First-principles data

Task: estimate the r²SCAN + spin-orbit coupling result for electrons in SrPtGe3 (space group I4mm) (remark: The undoped crystal's own electrons and holes change the coefficient by 10 μV/K or more up to 10²¹ per cm³ at 300 K, up to 10²¹ at 600 K and up to 10²¹ at 900 K, and the second set's often at heavier doping and lower temperature too. Those values hang on the overlap, and on giving electrons and holes the same relaxation time. HSE06 gives these bands no gap).
Answer: Seebeck coefficient at 300 K (doping 1e+18 per cm³) -3 μV/K, Seebeck coefficient at 300 K (doping 1e+19 per cm³) -3 μV/K, Seebeck coefficient at 300 K (doping 1e+20 per cm³) -3 μV/K and Seebeck coefficient at 300 K (doping 1e+21 per cm³) -5 μV/K